| formula | symmetry | system | theory | remark | surface formation energy [J m⁻²] |
|---|---|---|---|---|---|
| beta-SbO2 | C2/c | (110) surface, 7.9 Å film | SevenNet-0 (machine-learned potential) | - | 0.85 |
| Li5Al4 (10-10) surface | P-3m1 | slab thickness = 15.4 Å | PBE+D3(BJ) | doubtful: it includes the strain energy of another functional's geometry | 1.23 |
| NaTaN2 | R-3m | (11-20) surface, 7.8 Å film | r²SCAN | - | 1.93 |
| Ni2InSb (100) surface | Pmn2_1 | slab thickness = 3.8 Å | SevenNet-0 (machine-learned potential) | - | 0.76 |